Q: What does r2SCAN+rVV10 give for a vacuum-separated HfO<sub>2</sub> (-111) slab containing 5 cation layers and constructed from the monoclinic structure (space group P21/c) (after adsorption of 1 HCl per 44 Å² on each of the two surfaces) (remark: not checked against measurements; sensitive to the arrangement of H)?
A: The absolute vacuum-level difference between the two surfaces is 0.00 eV and the IP − IP_bare (each from the bulk valence band edge and averaged over both faces) is 0.11 eV.

Task: estimate the HSE06 on r2SCAN+rVV10 geometries result for an isolated slab with 6 metal-atom layers built from bulk ferroelectric Pca21 ZrO<sub>2</sub> in the (100) orientation (top and bottom surfaces each with 1 NH replacing oxygen per 26 Å² cell, polar direction c) (remark: not checked against measurements; sensitive to the arrangement of H).
Answer: absolute vacuum-level difference between the two surfaces 0.00 eV and IP − IP_bare (each from the bulk valence band edge and averaged over both faces) -1.02 eV

Q: What does PBEsol on r2SCAN+rVV10 geometries give for a vacuum-separated Hf<sub>0.5</sub>Zr<sub>0.5</sub>O<sub>2</sub> (-101) slab containing 8 cation layers and constructed from the monoclinic structure (space group P21/c) (alternating Hf and Zr planes, 3 O replaced by NH per 35 Å² cell on each surface) (remark: not checked against measurements; sensitive to the arrangement of H)?
A: The absolute vacuum-level difference between the two surfaces is 0.01 eV.